In3AlAs4 (P3m1), (11-20) surface, 4.2 Å film by optPBE-vdW → IP 5.58 eV
RaCd2P2 (P-3m1, no. 164), (11-20) facet, thickness t = 6.6 Å by BEEF-vdW → IP 3.99 eV
La4N2SSe2 (C2/m, no. 12), (010) facet, thickness t = 4.0 Å by DFT (r2SCAN) → IP 3.70 eV
CdSnSb2, slab cut parallel to the (110) plane, ~14 Å thick, outermost Sb replaced by As by hybrid DFT (HSE06) → IP 4.93 eV
WMo4S5Se5 (Cm, no. 8), nanosheet, 2-layer slab by r2SCAN+D3(BJ) (remark: doubtful) → IP 5.56 eV
Na4InBr5 (I4/m, no. 87), (100) facet, thickness t = 4.8 Å by hybrid DFT (HSE06) → IP 4.97 eV
Y2PdAs2 (P63mc, no. 186), (11-20) facet, thickness t = 8.5 Å by DFT (PBEsol) → IP 3.84 eV
In2Se5 (I4/m, no. 87), (100) facet, thickness t = 10.9 Å by DFT (r2SCAN) → IP 6.16 eV
Pb5S4Se (I4/m, no. 87), (110) facet, thickness t = 13.3 Å by DFT (r2SCAN) → IP 4.73 eV
TaMoReS6, point defect V_S× (next to 1 Re and 2 Ta) in a sheet, simulation box of 27 atoms by r2SCAN+rVV10 → IP 5.75 eV
tellurium dioxide (TeO2) (Fdd2, no. 43), (100) facet, thickness t = 9.7 Å by DFT (r2SCAN) → IP 6.56 eV
SrNi2ZnF8 (Cmmm, no. 65), (010) facet, thickness t = 10.5 Å by WC → IP 5.59 eV